First-principles data

- AlMoN2 (P-3m1), at 3 GPa: PBE density of states within about 0.2 eV of the Fermi level 0.286 states/eV per atom, mean Fermi velocity 6.398 10⁵ m/s
- AgNiAl2 (Pmm2), at 16 GPa: PBEsol density of states within about 0.2 eV of the Fermi level 0.364 states/eV per atom, mean Fermi velocity 6.696 10⁵ m/s
- ZrMoSe2Te2, sheet, on the lattice of ZrVSe2Te2: PBEsol density of states within about 0.2 eV of the Fermi level 0.660 states/eV per atom
- ZrNb5 (P2/m), +1.5% uniaxial strain along [010], other dimensions held: PBE density of states within about 0.2 eV of the Fermi level 1.531 states/eV per atom, energy relative to the unstrained cell 1.751 meV/atom, uniaxial stress, positive in tension 2.634 GPa